rMS-RPBEl run on Ga3Al2NP4 (010) (Cm), film 5.6 angstroms in thickness (remark: doubtful: it includes the strain energy of another functional's geometry) finished: surface energy = 0.78 J/m2
MACE-MPA-0 (machine-learned potential) run on Ga2SbS4 (100) (I4/m), film 10.8 angstroms in thickness finished: surface energy = 0.13 J/m2
r²SCAN run on Ag4ZnIn2 (001) (C2/m), film 14.6 angstroms in thickness finished: surface energy = 0.61 J/m2
PBEsol run on La6CN2 (110) (P-1), film 9.3 angstroms in thickness (remark: doubtful: the cells may differ in a second way, such as a distortion that only some of them made, so their differences needn't come from the stated change) finished: surface energy = 0.82 J/m2
r²SCAN run on Ti8Zn (001) (I4/mmm), film 3.9 angstroms in thickness finished: surface energy = 1.67 J/m2
MACE-MPA-0 (machine-learned potential) run on ScSeS (100) (P21), film 14.7 angstroms in thickness (remark: doubtful: the cells may differ in a second way, such as a distortion that only some of them made, so their differences needn't come from the stated change) finished: surface energy = 0.52 J/m2
r²SCAN run on HfPdAu2 (001) (Pmmn), film 5.0 angstroms in thickness finished: surface energy = 1.30 J/m2
HSE06 run on monoclinic sodium hexafluoroscandate (001), film 12.2 angstroms in thickness finished: surface energy = 0.41 J/m2
LDA run on CuZn3Ga (100) (Cmcm), film 8.6 angstroms in thickness finished: surface energy = 1.01 J/m2
LDA run on Rb2NaRhCl6 (10-10) (P-3m1), film 12.0 angstroms in thickness (remark: doubtful: it includes the strain energy of another functional's geometry) finished: surface energy = 0.15 J/m2
r2SCAN+rVV10 run on Ir2CoAl4 (R-3m), (0001) surface, 19.9 Å film finished: surface energy = 1.84 J/m2
HSE06 run on RbHgBr3 (001) (C2/m), film 15.3 angstroms in thickness finished: surface energy = 0.05 J/m2